Task: estimate the r²SCAN ΔSCF on r²SCAN+rVV10 geometries result for an O atom (in C2H7O3Si; bonded to C and Si; one of 2 alike) of the adsorbed product of the step O-Si(nPr)(OMe)2* + H2O → O-Si(OH)(OMe)2* + C3H8 (earlier: Si(nPr)(OMe)3 binds at O-H and loses OMe as MeOH) on α-cristobalite SiO2(101) slab with single (Q3) silanols at a coverage of 4.9 nm⁻² (coverage 0.61 per nm²) (remark: its lab check passed, but had no case like this; the product may have lower forms).
Answer: EB(O 1s) (adsorbate-free surface E_vac = 0, calibrated to one experimental line) 538.22 eV, ΔBE(O 1s) vs. the substrate peak 0.25 eV, O 1s initial-state shift vs. the substrate line -0.14 eV and core-hole screening contribution to the O 1s BE shift relative to the substrate signal 0.39 eV

Task: estimate the PBEsol ΔSCF on r²SCAN+rVV10 geometries result for a surface O atom (bonded to 2 Hf, and to Si of the adsorbate; 0.1 Å above the adsorbate-free surface's top heavy atom) beside reacted SiH3(NiPr2) (split into C6H16NSi (on O) and H (on Hf)) on clean (-111)-oriented monoclinic HfO2 surface (coverage 0.76 per nm²) (remark: its lab check passed, but had no case like this; other products may be lower).
Answer: EB(O 1s) (adsorbate-free surface E_vac = 0, calibrated to one experimental line) 536.56 eV and ΔBE(O 1s) vs. the substrate peak 0.91 eV

Q: What does r²SCAN ΔSCF on r²SCAN+rVV10 geometries give for an O atom (in C2H5O; bonded to C, and to W of the surface) of reacted Si(OEt)4 (split into C6H15O3Si (on W) and C2H5O (on W)) on clean W(110) (coverage 0.88 per nm²) (remark: its lab check passed, but had no case like this; other products may be lower)?
A: The O 1s binding energy (referenced to the Fermi level, calibrated to one measured line) is 531.04 eV.

Task: estimate the PBEsol ΔSCF on r²SCAN+rVV10 geometries result for a surface O atom (bonded to Zn, and to Mo of the adsorbate; accepting an H bond from O; 0.6 Å above the adsorbate-free surface's top heavy atom) beside intact adsorbed MoO2Cl2 on hydroxylated wurtzite ZnO(0001), with 5.6 bridging OH per nm² (coverage 0.92 per nm²) (remark: its lab check passed, but had no case like this; the slab has an unscreened polarization field; partly dissociated, with a bond stretched by over 18%; the slab's own field lowers the top's lines by roughly 0.2 eV against the substrate's; a bond of the surface opens).
Answer: EB(O 1s) (adsorbate-free surface E_vac = 0, calibrated to one experimental line) 534.06 eV and ΔBE(O 1s) vs. the substrate peak 0.53 eV

Q: What does HSE06 ΔSCF on r²SCAN+rVV10 geometries give for a surface O atom (bonded to H and 2 Al, and to Hf of the adsorbate; donating 2 H bonds to O; 0.1 Å above the adsorbate-free surface's top heavy atom; one of 2 alike) beside the adsorbed product of the step O-H* + Hf(NEtMe)4 → O-Hf(NEtMe)3* + HNEtMe on hydroxylated α-Al2O3(0001) termination with 15.3 μ-OH/nm² (coverage 0.73 per nm²) (remark: its lab check passed, but had no case like this; the product may have lower forms)?
A: The EB(O 1s) (adsorbate-free surface E_vac = 0, calibrated to one experimental line) is 535.59 eV and the ΔBE(O 1s) vs. the substrate peak is 1.43 eV.

Q: What does r²SCAN ΔSCF on HSE06 geometries give for the mean line of the regular O atoms inside the amorphous Al2O3 in a stack of orthorhombic-phase (100) Hf0.5Zr0.5O2 on top of a-Al2O3 (remark: one small model of the interface; the alloy is an ordered stand-in; includes this model's interface dipole)?
A: The core-level O 1s binding energy (from the valence band maximum of orthorhombic Hf0.5Zr0.5O2, calibrated to one measured line) is 528.93 eV.

Q: What does HSE06 ΔSCF on r²SCAN+rVV10 geometries give for a surface O atom (bonded to 2 H and Zr; donating an H bond to O; 0.9 Å above the adsorbate-free surface's top heavy atom) beside reacted hexafluoroacetylacetone (enol) (split into C5HF6O2 (on Zr) and H (on O)) on hydroxylated monoclinic ZrO2(-111) surface (4.5 bridging OH/nm²) (coverage 0.75 per nm²) (remark: its lab check passed, but had no case like this; other products may be lower)?
A: The EB(O 1s) (adsorbate-free surface E_vac = 0, calibrated to one experimental line) is 538.83 eV and the ΔBE(O 1s) vs. the substrate peak is 4.20 eV.

Task: estimate the PBEsol ΔSCF on HSE06 geometries result for the mean line of the regular O atoms inside the amorphous HfO2 in a stack of amorphous HfO2 film on amorphous InGa3Zn2O8 (remark: one small model of the interface; includes this model's interface dipole).
Answer: XPS binding energy of O 1s from the valence-band edge of amorphous InGa3Zn2O8, with single-line calibration to experiment 528.40 eV

Q: What does PBEsol ΔSCF on r²SCAN+rVV10 geometries give for an O atom (bonded to 2 O) of intact adsorbed O3 on amorphous Si3N4 with NH2 and NH surface densities of 4.3 and 4.3 nm⁻², respectively (coverage 0.86 per nm²) (remark: its lab check passed, but had no case like this; one small patch, and a learned potential made the glass; the surface is metastable, as it has a lower form; at best metastable, as a reacted form is lower; less sure, as electrons probably drifted into a level that the hole pulls down)?
A: The EB(O 1s) (adsorbate-free surface E_vac = 0, calibrated to one experimental line) is 537.85 eV.

Q: What does r²SCAN ΔSCF on r²SCAN+rVV10 geometries give for an O atom (bonded to C, and to Al of the surface) of intact adsorbed HCOOH on pristine AlN (10-10) facet (coverage 1.08 per nm²) (remark: its lab check passed, but had no case like this; at best metastable, as a reacted form is lower)?
A: The EB(O 1s) (adsorbate-free surface E_vac = 0, calibrated to one experimental line) is 535.43 eV.

Q: What does PBEsol ΔSCF on r²SCAN+rVV10 geometries give for a surface O atom (bonded to 3 Mo, and to Hf of the adsorbate; 0.1 Å above the adsorbate-free surface's top heavy atom; one of 2 alike) beside intact adsorbed Hf(OMe)4 on Mo(110) surface with a 1/2 ML (2×1) oxygen overlayer in threefold sites (coverage 0.89 per nm²) (remark: its lab check passed, but had no case like this)?
A: The O 1s binding energy (referenced to the Fermi level, calibrated to one measured line) is 530.88 eV.

Q: What does r²SCAN ΔSCF on r²SCAN+rVV10 geometries give for an O atom (bonded to C and Hf, and to Ru of the surface; one of 3 alike) of intact adsorbed Hf(OMe)4 on clean Ru(0001) (coverage 0.99 per nm²) (remark: its lab check passed, but had no case like this)?
A: The O 1s binding energy (referenced to the Fermi level, calibrated to one measured line) is 531.11 eV.

Q: What does r²SCAN ΔSCF on r²SCAN+rVV10 geometries give for a surface O atom (bonded to H and Ga, and to Hf of the adsorbate; 0.3 Å below the adsorbate-free surface's top heavy atom; one of 2 alike) beside the adsorbed product of the step O-H* + HfCl4 → O-HfCl3* + HCl on hydroxylated β-Ga2O3(010), with 5.8 terminal OH and 5.8 bridging OH per nm² (coverage 0.73 per nm²) (remark: its lab check passed, but had no case like this; the product may have lower forms)?
A: The EB(O 1s) (adsorbate-free surface E_vac = 0, calibrated to one experimental line) is 537.58 eV, the ΔBE(O 1s) vs. the substrate peak is 1.84 eV, the O 1s initial-state shift vs. the substrate line is 0.97 eV and the core-hole screening contribution to the O 1s BE shift relative to the substrate signal is 0.87 eV.

Q: What does HSE06 ΔSCF on r²SCAN+rVV10 geometries give for an O atom (bonded to H and C, and to Zn of the surface; donating an H bond to O) of intact adsorbed EtOH on clean amorphous InGaZnO4 surface (coverage 0.86 per nm²) (remark: its lab check passed, but had no case like this; one small patch, and a learned potential made the glass)?
A: The EB(O 1s) (adsorbate-free surface E_vac = 0, calibrated to one experimental line) is 538.95 eV and the ΔBE(O 1s) vs. the substrate peak is 2.90 eV.

Task: estimate the RPBE ΔSCF on r²SCAN+rVV10 geometries result for an O atom (bonded to H and C) of intact adsorbed HCOOH on bare Cu(111) (coverage 1.14 per nm²).
Answer: O 1s binding energy (referenced to the Fermi level, calibrated to one measured line) 533.53 eV

Q: What does HSE06 ΔSCF on r²SCAN+rVV10 geometries give for a surface O atom (bonded to 3 Ti; 1.9 Å below the surface's top heavy atom; one of 9 alike) of (001)-oriented anatase TiO2 after surface hydroxylation (4.7 × 10¹⁴ terminal OH groups/cm²) (remark: the real surface's full reconstruction is left out)?
A: The O 1s CEBE (vs. vacuum, calibrated to one measured line) is 535.89 eV and the ΔBE(O 1s) vs. the substrate peak is 0.13 eV.

Task: estimate the PBEsol ΔSCF on r²SCAN+rVV10 geometries result for an O atom (in CO; bonded to C; accepting an H bond from N) of reacted CO (turned into CH2NO (with NH2 from the slab, on Si)) on Si(100)-(2×1), with one NH2 and one H on each dimer, and every NH2 on the same side of the row (coverage 0.85 per nm²) (remark: other products may be lower; less sure, as electrons probably drifted into a level that the hole pulls down).
Answer: EB(O 1s) (adsorbate-free surface E_vac = 0, calibrated to one experimental line) 535.03 eV

Task: estimate the PBEsol ΔSCF on r²SCAN+rVV10 geometries result for an O atom (in ClMoO2; bonded to Mo; one of 2 alike) of the adsorbed product of the step Si-H* + MoO2Cl2 → Si-MoO2Cl* + HCl on 4H-SiC(0001) slab with one H atom bonded to each top-layer Si atom (coverage 1.02 per nm²) (remark: its lab check passed, but had no case like this; the product may have lower forms; less sure, as electrons probably drifted into a level that the hole pulls down).
Answer: EB(O 1s) (adsorbate-free surface E_vac = 0, calibrated to one experimental line) 536.39 eV

Task: estimate the r²SCAN ΔSCF on r²SCAN+rVV10 geometries result for an O atom (in C4H12HfO4; bonded to C and Hf, and to Si of the surface) of reacted Hf(OMe)4 (inserted into a surface Ge-Si bond) on Si0.5Ge0.5(100)-2×1 with 1 ML of H (one on every dimer atom) (coverage 0.82 per nm²) (remark: its lab check passed, but had no case like this; one random arrangement of the alloy; other products may be lower).
Answer: EB(O 1s) (adsorbate-free surface E_vac = 0, calibrated to one experimental line) 537.68 eV

Q: What does PBEsol ΔSCF on r²SCAN geometries give for an O atom (bonded to 1 Si at 1.60 Å and 1 Mo at 1.95 Å with an angle of 151°; 2.0 Å into the amorphous SiO2 from the electrode's outer plane) in a stack of Mo(110)–amorphous SiO2–Mo(110) junction with O added at an areal density of 1.8 nm⁻² (remark: atoms' shifts narrowly missed their lab check; one small model of the interface; the stack has a lower, rebuilt form; the oxide's binding energies are probably too high)?
A: The O 1s binding energy relative to the Fermi level, calibrated to one measured line is 530.60 eV.

Task: estimate the r²SCAN ΔSCF on r²SCAN+rVV10 geometries result for a surface O atom (bonded to Y, and to Mo of the adsorbate; 1.0 Å above the adsorbate-free surface's top heavy atom) beside the adsorbed product of the step O-H* + MoO2Cl2 → O-MoO2Cl* + HCl on hydroxylated bixbyite Y2O3(111), with 3.1 bridging OH per nm² (coverage 0.52 per nm²) (remark: its lab check passed, but had no case like this; the product may have lower forms; less sure, as electrons probably drifted into a level that the hole pulls down).
Answer: EB(O 1s) (adsorbate-free surface E_vac = 0, calibrated to one experimental line) 535.75 eV, ΔBE(O 1s) vs. the substrate peak 2.86 eV and core-hole screening contribution to the O 1s BE shift relative to the substrate signal 0.00 eV

Task: estimate the PBEsol ΔSCF on r²SCAN geometries result for an O atom (bonded to 1 W at 2.02 Å and 2 Hf at 2.11 to 2.32 Å; 1.7 Å into the orthorhombic Hf0.5Zr0.5O2 from the electrode's outer plane that the polarization points away from) in a stack of W(001)/o-Hf0.5Zr0.5O2/W(001) capacitor with an excess of 6.0 O/nm² (remark: atoms' shifts narrowly missed their lab check; one small model of the interface; the stack has a lower, rebuilt form; the oxide's binding energies are probably too high).
Answer: O 1s binding energy relative to the Fermi level, calibrated to one measured line 530.25 eV

Task: estimate the PBEsol ΔSCF on r²SCAN+rVV10 geometries result for an O atom (in CH3O2S; bonded to S, and to 2 Co of the surface) of reacted MeSO3H (split into CH3O2S (on Co) and OH (on Co)) on clean Co(0001) (coverage 1.19 per nm²) (remark: its lab check passed, but had no case like this; other products may be lower).
Answer: O 1s binding energy (referenced to the Fermi level, calibrated to one measured line) 531.18 eV

Task: estimate the PBEsol ΔSCF on r²SCAN+rVV10 geometries result for a surface O atom (bonded to H and 5 Mg; donating 2 H bonds to O; 0.1 Å above the adsorbate-free surface's top heavy atom) beside reacted HCOOH (split into CHO2 (on Mg) and H (on O)) on bare MgO(100) (coverage 0.71 per nm²) (remark: other products may be lower).
Answer: EB(O 1s) (adsorbate-free surface E_vac = 0, calibrated to one experimental line) 536.37 eV and ΔBE(O 1s) vs. the substrate peak 2.33 eV